With r²SCAN, we obtain for FeNiGa [F-43m] a crystallographic density D_x of 7.29 g/cm³, an energy above the lowest-energy combination of other phases of 229 meV atom⁻¹, a cohesive energy (E_coh) of 4.10 eV/atom and a density of states at the Fermi level of 0.20 per eV per atom.
With r²SCAN, we obtain for Ni5SiTe2 [I4/mmm, no. 139] a crystallographic density D_x of 7.41 g/cm³, an energy above the lowest-energy combination of other phases of -26 meV atom⁻¹, a cohesive energy (E_coh) of 4.40 eV/atom and a density of states at the Fermi level of 0.55 per eV per atom.
With r²SCAN, we obtain for Ga2GeO5 [P6/m, no. 175] a V/N of 13.1 Å^3/atom.
Calculations on AgRb2SbTe4 [Fddd, no. 70] with r²SCAN+rVV10 yield a bulk modulus B_0 of 19 GPa.
Calculations on Hf2Pt2SnGe [R3m] with a learned potential, quasi-harmonic to first order, on a structure that the potential relaxed and DFT didn't yield an average linear thermal expansion coefficient at 300 K (machine-learning potential) of 6.5 ppm/K, an average linear CTE (300–1000 K, MLIP) of 6.7 ppm/K, a mean Grüneisen constant at 300 K using a machine-learned force field of 1.57, a (∂P/∂T)_V at 300 K from a machine-learned interatomic potential of 3.11 MPa/K, a MLIP-predicted coefficient of thermal expansion α_a at 300 K of 6.5 ppm/K and a coefficient of thermal expansion in the b direction at 300 K calculated with a machine learning interatomic potential of 6.5 ppm/K.
With r²SCAN, we obtain for Ni8O7 [P-3m1] a bulk modulus B_0 of 202 GPa.
Calculations on Ir2GeSb (013) [P21/m, no. 11] with r²SCAN yield a workfunction of 4.79 eV.
Calculations on Ni3P (201) [Pnma, no. 62] (spin polarisation off) with r²SCAN+rVV10 yield a workfunction of 5.06 eV.